Within r²SCAN on HSE06 geometries, silicon-site manganese in β-silicon nitride (space group P6_3/m) (charge 0, spin 3/2, about Cs symmetry, nucleus: N with 2 Si at 1.69 to 1.72 Å and 1 Mn at 1.85 Å, 1.85 Å from the atom with the most spin, mean of 2 alike) is found to have an e²Qq/h (¹⁴N) of -1.09 MHz and a Voronoi spin population of the atom of 0.082 electrons.